Calculated properties

Formula	Symmetry	System	Method	Remark	Result
rhombohedral Cs₄CdIn₂Cl₁₂	R-3m, #166	keeping the Cs₄CdBi₂Cl₁₂ lattice	PBEsol	doubtful	directionally averaged hole effective mass (harmonic mean) 1.984 m_0
orthorhombic Mg₆Pd₂AlGa	Pmm2, #25	-0.5% [010] uniaxial strain	LDA	-	calculated electronic band gap 0.00 eV